crystal	case	method	nearest Si neighbour distance from the Sn solute [angstrom]	nearest Co neighbour distance from the Sn solute [angstrom]	Voronoi volume of the Sn solute [Å^3]
Sn_Co at the Σ11 (113)[1$\bar{1}$0] symmetric tilt grain boundary in CaF2-type CoSi$_{2}$	most stable site, solute coverage of 1 atom per 0.94 nm²	r²SCAN	2.58	2.63	17.0